GGA-PBEsol predicts that tetragonal Al3CoNiRu in P4mm (-1% (001) biaxial strain) has a phonon-limited resistivity at 300 K of 9.5 μΩ cm.

PET-OMat-S (machine-learned potential) gives RbScGeBr5Cl in P1 a shear modulus (Hill average) of 4.89 GPa, a Young's modulus (Hill average) of 12.91 GPa, a highest zone-centre vibration of the computed cell of 272.2 cm⁻¹, an energy of mixing from RbScGeCl6 and RbScGeBr6 in the P312 structure of -0.534 meV/atom, a Poisson's ratio (Hill average) of 0.319 and a longitudinal speed of sound in a polycrystal of 2.408 km/s.

GGA-PBEsol gives tetragonal Ir2NiZr in P4/mmm (remark: without LO-TO splitting) a highest zone-center phonon of 229 cm⁻¹.

HSE predicts that ScPt2Zn3 in P6/mmm (-0.5% biaxial strain in the (0001) plane) has a volume of 16.2 Å³ per atom.

B1WC predicts that rhombohedral Ag3As2FrRb2 in R-3m (cell parameters taken from FrRb2Ag3Sb2) has a calculated band gap of 1.89 eV.

GGA-PBEsol gives MoPd2Zn in I4/mmm a density of states within about 0.4 eV of the Fermi level of 1.001 states/eV per atom, a shear modulus (Hill average) of 59.58 GPa, a Young's modulus (Hill average) of 163.4 GPa, a highest zone-centre vibration of the computed cell of 246.6 cm⁻¹ and a Poisson's ratio (Hill average) of 0.371.

PET-OMAD-S (machine-learned potential) gives triclinic ordered Ag2ZnSiSe1.5S2.5 in P1 (+4.5% strain applied along the [100] axis) a volume of 21.7 Å³ per atom.

GGA-PBEsol gives tetragonal Ru3Ti2 in I4/mmm a lowest optical phonon at the zone centre (negative if imaginary) of 82.75 cm⁻¹.

r²SCAN predicts that trigonal GeSiSn in P3m1 (+2% (0001) biaxial strain) (remark: without LO-TO splitting) has a highest zone-center phonon of 449 cm⁻¹.

r²SCAN gives trigonal AgCuLi in P3m1 a phonon-limited resistivity at 300 K of 7.2 μΩ cm.

r²SCAN predicts that hexagonal C3TaV2 in P-6m2 (remark: doubtful) has a formation energy of -0.21 eV per atom.

r²SCAN predicts that ZrGeO4 in I41/a (+1.6% biaxial strain in the (100) plane) has a lowest optical phonon at the zone centre (negative if imaginary) of 165.4 cm⁻¹.

SevenNet-l3i5 (machine-learned potential) predicts that triclinic CuNbO6V in P1 (remark: without LO-TO splitting) has a highest zone-center phonon of 890 cm⁻¹.

SCAN predicts that trigonal Al4LiY in P-3m1 has a volume of 19.2 Å³ per atom.

GGA-PBEsol gives cubic CoInMnNi in F-43m a formation energy of -0.01 eV per atom.

HSE gives trigonal Co2In3 in P-3m1 (remark: doubtful; without LO-TO splitting) a highest zone-center phonon of 187 cm⁻¹.

r²SCAN gives rhombohedral BiI6InRb2 in R-3 (-3.6% (11-20) biaxial strain) a calculated band gap of 1.06 eV.

LDA predicts that hexagonal CuGeSr in P6_3/mmc has a formation energy of -0.44 eV per atom.

MS1 predicts that orthorhombic Co2MoTa in Pmmm has a density of states within about 0.2 eV of the Fermi level of 0.885 states/eV per atom.

r²SCAN gives MgPb3S2Se2 in Pmm2 a lowest optical phonon at the zone centre (negative if imaginary) of -52.80 cm⁻¹.

HSE predicts that rhombohedral CsK2RbSb2Zn in R3m has a volume of 48.0 Å³ per atom.

r²SCAN predicts that Al3B2P3As2 in R3m (-1.5% biaxial strain in the (0001) plane) has a volume of 17.4 Å³ per atom.

HSE06+D3 gives tetragonal MgO2Sn in I4mm (biaxially strained by +1% in the (100) plane, cell otherwise fixed) a calculated band gap of 2.86 eV.

SevenNet-l3i5 (machine-learned potential) predicts that Ba2CuO2F2 in I4/mmm (+1.8% shear strain between [110] and [001]) (remark: doubtful: the differences between the cells may be largely numerical noise or rounding; without LO-TO splitting) has a highest zone-center phonon of 469 cm⁻¹.